[r²SCAN+rVV10] Ge9Si2C (P3m1), neutral missing Ge atom (site 2 of 9), 48-atom cell, from the pure elements (remark: doubtful: it includes the strain energy of another functional's geometry): formation energy = 3.1 eV
[HSE06] Sr4AuZn3 (Pmm2), neutral missing Zn atom (site 3 of 3), 32-atom cell, from the pure elements (remark: doubtful: it includes the strain energy of another functional's geometry): formation energy = 0.6 eV
[r2SCAN] TaSi3Ge4 (P-43m): calculated band gap = 0.0 eV
[HSE06] Sn3Si2GeN8 (Cm): electron effective mass = 0.28 electron masses
[SG4] Pd8Al(001) slab (I4/mmm), 3.9 Å film (remark: doubtful: it includes the strain energy of another functional's geometry): surface energy = 2.0 J/m²
[PBEsol] Si8CGe7 (Cm), neutral Ge on the Si site (site 2 of 6), 32-atom cell: density of states within about 0.4 eV of the Fermi level = 0.093 states/eV per atom
[PBEsol] In5Se6 (C2/m), Cl substituting for Se (site 2 of 2), 16.7% Cl: density of states within about 0.4 eV of the Fermi level = 0.119 states/eV per atom
[PBEsol] LaYPd6 (P4/mmm), Zr substituting for Y, 1 in 4: density of states within about 0.4 eV of the Fermi level = 0.380 states/eV per atom
[HSE06] YAg2In, slab cut parallel to the (110) plane, about 10 Å thick, with Cu for the outermost Ag: work function = 3.5 eV
[r²SCAN+D3(BJ)] BeGeSb2(110) slab (I-42d), 6.2 Å film: work function = 4.9 eV
[PET-OMat-S (machine-learned potential)] Y3PdZn3Si2(10-10) slab (P-62m), 17.6 Å film: surface energy = 1.3 J/m²
[optB88-vdW] Ti6PtAu (Pm-3), Zn on the Au site, 1 in 4: density of states within about 0.4 eV of the Fermi level = 1.209 states/eV per atom